When an O atom (bonded to 2 In and 2 Zn; 3.91 Å from the defect) at interstitial H (charge +1; as a hydroxyl; nearest metals Ga at 2.5 Å, In at 2.5 Å, Ga at 2.8 Å, Zn at 2.9 Å and In at 2.9 Å) in amorphous oxide with a metal composition of In:Ga:Zn = 2:1:3 is calculated with r2SCAN (remark: not checked against measurements; a learned potential made the glass; without the cell's charged background, about 0.2 eV higher per unit of positive charge; with the core hole its sign may differ), the initial-state O 1s binding energy relative to the average for oxygen in the defect-free film is -0.42 eV and the initial-state O 1s core-level binding energy shift relative to the same atom in the defect-free structure is 0.23 eV.
We ran ωB97M-V/SMD//B3LYP-D4 on the first transition state for Al–N bond cleavage in AlCl2(H2O)-NH2 (AlN cluster model) by HF in water (3 further explicit waters, etchant at 1 mol/L, a path on which the metal first binds the new group; at this point: Al-F forms) and found that its Wiberg bond index of the Al–N bond to the leaving group is 0.40, its IAO charge on the central Al atom is 1.21 e, its leaving-nitrogen IAO charge is -0.82 e and its Al-F WBO (bond being formed) is 0.10.
We ran HSE06 + transition-state theory with a kT/h prefactor on vacant O site near the junction of HfO$_2$ with the (001) surface of Si (6.5 Å into the amorphous HfO2 from interface 1, the upper (001) face of Si against HfO2, total charge +1, reaction: H in the O vacancy → the vacancy + H on a nearby anion) (remark: one path at one site in one model; not checked against measurements) and found that its log10 k$_f$ (k$_f$ in s⁻¹, ZPE-corrected) at 125 °C is -17.1 and its log10 k$_f$ (k$_f$ in s⁻¹, ZPE-corrected) at 400 °C is -4.6.
When gaseous Co(acac)(C4H6) (name: (acetylacetonato)(butadiene)cobalt) is calculated with binary-encounter-Bethe (BEB) theory on Hartree-Fock orbitals with an ωB97M-V threshold (remark: not checked against measurements; spin-contaminated), the electron-impact total ionization cross section (TICS) at 50 eV is 23.2 Å², the electron-impact total ionization cross section (TICS) at 70 eV is 25.3 Å², the electron-impact total ionization cross section (TICS) at 100 eV is 25.3 Å², the electron-impact total ionization cross section (TICS) at 200 eV is 21.1 Å², the electron-impact total ionization cross section (TICS) at 500 eV is 13.0 Å² and the electron-impact total ionization cross section (TICS) at 1000 eV is 8.02 Å².
We ran HSE06 on interstitial Cu near the interface of amorphous Al2O3 on amorphous InGa3Zn2O8 (1.0 Å into the amorphous InGa3Zn2O8 from interface 2, bonded to 4 O at charge +3, bonded to 2 O at charge +1, Fermi level at the VBM of amorphous InGa3Zn2O8, against fcc Cu) (remark: one site in one model; includes a wider rearrangement of the stack; the defect moves or rebonds away from this site; not converged with the cell's size; a hybrid's energy for a metal is a doubtful reference; not checked against measurements) and found that its formation energy (q = +3) is -4.73 eV and its formation energy (q = +2) is -4.33 eV.
We ran DD-PBE0 on HSE06 geometries on the Nb–vacancy complex ($\mathrm{Nb_{Hf}}$–$\mathrm{Vac_{O}}$) in m-HfO$_2$ (charge 0, spin 1/2, on the O site with 4 Hf at a mean 2.20 Å, about C1 symmetry) and found that its combined contribution of all hafnium atoms to the net spin magnetisation is 0.02 electrons, its combined contribution of all niobium atoms to the net spin magnetisation is 0.79 electrons and its combined contribution of all oxygen atoms to the net spin magnetisation is 0.19 electrons.
When an ordered monolayer of the carboxylic acid C12H24O2 (R-COOH → RCOO* + ½ H2, R = undecyl) on bare Au(111) is calculated with r2SCAN+rVV10 on rev-vdW-DF2 geometries (remark: this kind of calculation missed its lab check; without the herringbone reconstruction), the molecular areal density of lowest energy per molecule (candidates 3.92, 4.58 and 5.49) is 5.49 molecules/nm².
When gaseous Ti(CH2Ph)Cl3 (name: (benzyl)trichlorotitanium) is calculated with binary-encounter-Bethe (BEB) theory on Hartree-Fock orbitals with an ωB97M-V threshold (remark: not checked against measurements), the electron-impact total ionization cross section (TICS) at 10 eV is 0.327 Å², the electron-impact total ionization cross section (TICS) at 12 eV is 1.01 Å², the electron-impact total ionization cross section (TICS) at 15 eV is 3.29 Å², the electron-impact total ionization cross section (TICS) at 20 eV is 9.16 Å², the electron-impact total ionization cross section (TICS) at 30 eV is 17.5 Å² and the electron-impact total ionization cross section (TICS) at 50 eV is 24.6 Å².
When the N–Si complex ($\mathrm{N_{O}}$–$\mathrm{Si_{Al}}$) in sapphire (Al$_2$O$_3$) (charge -2, C1 symmetry, local vibrational mode: the only one, shared by the defect's N and Si) is calculated with PBEsol at r2SCAN's lattice (remark: its lab check passed, but had no case like this), the ω$_{harm}$ is 974 cm⁻¹.
We ran rev-vdW-DF2//r2SCAN+rVV10 on the etch step (*N)2(*NH)Si(SH) + HCl(g) → (*N)2(*NH)SiCl + H2S(g) (HCl replacing SH) on β-Si$_3$N$_4$(0001) (NH$_2$: 6.0 nm⁻², NH: 6.0 nm⁻²) (1.50 nm² cell) (remark: not checked against measurements) and found that its ΣE(isolated products) − ΣE(isolated reactants) is -0.33 eV, its energy of reaction from infinitely separated reactants to surface-bound products prior to desorption is -0.59 eV and its energy required to desorb the volatile reaction product is 0.26 eV.
We ran RPBE//rev-vdW-DF2 on HCHO* → HCO* + H* on EtCp-precovered Mo(110) (2.3 EtCp/nm²) (1.75 nm² cell) and found that its activation barrier relative to the adsorbed reactant is 0.55 eV and its E$_a$ of the reverse step, with the products adsorbed apart as the reference is 0.65 eV.
We ran PBEsol on the band of the antisymmetric C-H stretch of CH2 bonded to C and N (one mode per cell) at the reacting site after the step O-H* + (O)2Hf(NEtMe)2* → (O)3Hf(NEtMe)* + HNEtMe (earlier: Hf(NEtMe)4 binds at O-H and loses NEtMe as HNEtMe, then the grafted group loses NEtMe as HNEtMe to another O-H) on amorphous SiO$_2$ surface carrying 4.1 × 10¹⁴ OH/cm² (1.5 nm² cell) (remark: not checked against measurements; one small patch, and a learned potential made the glass; the product may have lower forms) and found that its integrated IR absorption intensity per cell, polarised along the surface normal is 14 km/mol.
When a Ga atom (bonded to 4 O at 1.80 to 1.88 Å) in amorphous Ga-Zn-O with Ga:Zn = 5:1 (defect-free, quenched sample 5) is calculated with r2SCAN with semicore states (remark: such values missed their lab check; a learned potential made the glass), the ⁷¹Ga quadrupolar coupling constant C_Q is 28.4 MHz.
We ran r2SCAN on an O atom (bonded to 2 In and 1 Ga; 3.35 Å from the defect) at an O vacancy holding two H (charge 0; as two H on metals; the missing O was bonded to 1 In, 1 Ga and 1 Zn; nearest metals Ga at 1.7 Å, Zn at 2.0 Å, In at 2.6 Å, Zn at 3.0 Å and In at 3.6 Å) in low-density amorphous InGaZnO$_4$ (5.24 g/cm³) (remark: such values missed their lab check; a learned potential made the glass; includes a lasting rearrangement of the glass) and found that its NQCC C_Q for ¹⁷O is 4.50 MHz and its asymmetry parameter η of the electric field gradient tensor is 0.59.
When an O atom (bonded to 2 In and 1 Ga; 2.80 Å from the defect) at an O vacancy with one H 2.1 Å away (charge -1; as H on metal; the missing O was bonded to 1 In and 3 Zn; the metals nearest to the vacant site are Zn at 1.6 Å, Zn at 1.9 Å, In at 2.0 Å, Zn at 2.7 Å and Zn at 3.3 Å) in amorphous oxide with a metal composition of In:Ga:Zn = 3:1:1 is calculated with LAK on r2SCAN geometries (remark: such values missed their lab check; a learned potential made the glass; it may ionize in a larger cell; metals trap two of the electrons, and in HSE06 such forms are almost never as stable as charge +1), the NQCC C_Q for ¹⁷O is 2.85 MHz.
When Br at a vacancy trap on the Ta sublattice of TaN (P$\bar{6}$2m) (the lowest of the inequivalent Ta sites, Br next to 6 N and 1 Ta, including the vacancy's formation, Br taken from HBr with release of H2, removed Ta referred to the pure element) is calculated with RPBE on rescaled r2SCAN geometries (remark: not checked against measurements), the heat of solution without zero-point correction is 7.47 eV and the ZPE-corrected solution energy (ZPE from r2SCAN) is 7.49 eV.
We ran r2SCAN ΔSCF on HSE06 geometries on an O atom (bonded to 2 Si at 1.60 to 1.68 Å with an angle of 124°; 3.2 Å from the defect's centre; 4.3 Å into the amorphous SiO2 from the interface) at a Si dangling bond (backed by two O and one Si) with added O (charge -1; 1.8 Å into the amorphous SiO2 from the interface) in a stack of SiO$_2$/Si(110) (remark: atoms' shifts narrowly missed their lab check; one small model of the interface) and found that its oxygen 1s binding energy minus its average over the interior of the amorphous SiO$_2$ lacking the defect is -1.47 eV.
We ran HSE06//r2SCAN+rVV10 on the reaction HF(g) → HF(surface, split or whole) on 4H-SiC(000-1), with one H on each top C atom, after adsorbing 1.0 HF per nm² (0.98 nm² cell) (remark: r2SCAN+rVV10 missed its lab check on metals; a rebuilt layer, which a real surface needn't reach; on the hexagonally stacked one of this polytype's two terraces) and found that its average ΔE of reaction over the coverage range from zero to the present coverage is -0.67 eV.
We ran HSE06 on r2SCAN+rVV10 geometries on (Sr, Hf)-codoped w-GaN with Sr on 8.33% and Hf on 8.33% of cation sites (stress-free, one quasi-random Ga40Sr4Hf4N48 cell, lowest unconstrained path found for polarization reversal in 48 formula units) (remark: not checked against measurements) and found that its switching barrier E$_b$ is 83.2 meV per formula unit.
When a Cl atom (bonded to 3 Co of the surface; one of 2 alike) of reacted GaCl3 (split into ClGa (on Co) and 2 × Cl (on Co)) on bare Co(0001) (coverage 1.19 per nm²) is calculated with r2SCAN+rVV10 (remark: other products may be lower), the shortest adsorbate–surface Cl–Co distance is 2.32 Å, the Cl-Co bond length to surface (max) is 2.34 Å and the perpendicular height above the outermost heavy atom of the adsorbate-free substrate is 1.9 Å.
We ran r2SCAN+rVV10 on Re_5 on Si(111):CH$_3$, one CH$_3$ per outermost Si atom (lowest form found, unreacted with the surface) (remark: this method missed its lab check) and found that its per-atom energy with the bulk metal as zero is 4.34 eV and its cohesive energy per atom of the adsorbed cluster, including its bonding to the surface, vs. free atoms (positive = bound) is 3.62 eV.
We ran r2SCAN+rVV10//rev-vdW-DF2 on the H-elimination step cyclo[CCH$_2$CH$_2$CHCCHCH$_2$CH]* → cyclo[CCHCH$_2$CHCCHCH$_2$CH]* + H* on an Pt(111) slab (remark: not checked against measurements) and found that its reaction energy at infinite separation of the adsorbed species is -0.17 eV.
We ran r2SCAN+rVV10 on zb Al$_{0.67}$Sc$_{0.33}$N with 2.08% anion substitution by As (stress-free, one quasi-random Al32Sc16N47As cell) and found that its unit-cell volume per cation site is 23.63 Å³.
When N on the As site ($\mathrm{N_{As}}$) in ordered AlSb$_{0.75}$As$_{0.25}$ (P$\bar{4}$3m) (an ordered alloy, with the pure elements as reservoirs) is calculated with HSE06 (remark: not checked against measurements), the formation energy for E$_F$ in the middle of the band gap is 1.12 eV, the most stable charge state with the Fermi level at midgap is 0.00 e and the ΔE$_f$(q = 0) with the Fermi energy at the VBM is 1.12 eV.
When an O atom (bonded to 2 In and 2 Zn at 2.00 to 2.50 Å) in amorphous oxide with a metal composition of In:Ga:Zn = 5:1:6 (defect-free, quenched sample 6) is calculated with r2SCAN with semicore states (remark: such values missed their lab check; a learned potential made the glass), the NQCC C_Q for ¹⁷O is 2.29 MHz.
When a Ga atom (bonded to 4 O; 3.33 Å from the defect) at interstitial H (charge -1; as a hydroxyl; nearest metals Zn at 2.3 Å, Zn at 2.4 Å, Zn at 2.5 Å, Ga at 2.5 Å and Zn at 2.7 Å) in amorphous Ga-Zn oxide (Ga:Zn = 1:5) is calculated with r2SCAN (remark: such values missed their lab check; a learned potential made the glass; metals trap two of the electrons, and in HSE06 such forms are almost never as stable as charge +1; includes a lasting rearrangement of the glass), the ⁷¹Ga quadrupolar coupling constant C_Q is -16.4 MHz and the asymmetry parameter η of the electric field gradient tensor is 0.39.
We ran RPBE//rev-vdW-DF2 on the surface reaction Rh(cyclo[CCHCHCHCH])(CH$_2$CHCHCH$_2$)_ads → Rh(CH$_2$CHCHCH$_2$)_ads + cyclo[CCHCHCHCH]_ads on Rh(100) (remark: this method puts whole depositions too far uphill; an adsorbate's ring lies on the surface, and has nearly left its metal) and found that its reaction energy at infinite separation of the adsorbed species is 0.62 eV.
When W diffusion in bulk Ru is calculated with rev-vdW-DF2 (remark: the same calculation in r2SCAN missed its lab check), the migration energy of the substitutional tungsten–ruthenium vacancy complex is 2.39 eV.
When diamond (space group Fd-3m) doped with 1.56 at.% substitutional silicon on carbon sites (2.8×10²¹ atoms/cm³) (periodic array of neutral dopants, at the undoped r2SCAN lattice, no spin-orbit coupling) is calculated with HSE06 on r2SCAN geometries (remark: not checked against measurements; other states lie between the host-like edges), the theoretical eigenvalue gap between occupied and empty bands of the doped system on the k-mesh used is 5.028 eV.
We ran PBEsol on monoclinic (P21/c) HfO2 with C on 1.56% of the anion sites and compensating vacancies on 1.56% of the O sites (stress-free, Hf32CO62 cell) (remark: not checked against measurements) and found that its shortest cell edge in the pseudocubic setting is 5.106 Å, its intermediate pseudo-cubic cell parameter is 5.175 Å and its longest cell edge in the pseudocubic setting is 5.286 Å.
When W on the Al site ($\mathrm{W_{Al}}$) in Ni$_2$Al$_3$ (P$\bar{3}$m1) (the lowest of the inequivalent sites) is calculated with RPBE on r2SCAN geometries (remark: not checked against measurements), the W impurity formation energy, referenced to bulk W and bulk Al is 2.41 eV.
We ran PBEsol on substitutional Mo on the Ir site at the 1/2⟨110⟩ 60° dislocation in Ir (Fm$\bar{3}$m) (Burgers vector 1/2⟨110⟩, line along ⟨110⟩, glide plane (111), one defect per 8.1 Å of line) and found that its distance r from the core center, most stable site is 2.1 Å.